| Compound | Case | Functional | Remark | Result |
|---|---|---|---|---|
| otherwise H-covered Si(001)-2×1 | reaction AsH2C(CH3)3(g) → AsHC(CH3)3* + H* (dissociative adsorption) at the two atoms of one dimer (bare Si and bare Si), 2.36 nm² cell | r2SCAN+rVV10 | not checked against measurements | E_ads before reaction (negative = bound) -1.28 eV; energy of reaction, from isolated reactants to product -2.75 eV |
| OH-terminated amorphous SiO2 (4.1 OH/nm²) | reaction O-SiH2(NHtBu)* + H2O → O-SiH2(OH)* + tBuNH2 (co-reactant's ligand exchange; following O-H* + SiH2(NHtBu)2 → O-SiH2(NHtBu)* + tBuNH2; the grafted Si is bonded to one O of the surface), 1.45 nm² simulation cell | ωB97M-V//r2SCAN+rVV10 with a CCSD(T) cluster correction | not checked against measurements; one patch of a glass that a learned potential made | E_ads before reaction (negative = bound) -0.42 eV; overall reaction energy, from separated reactants to separated products -0.21 eV |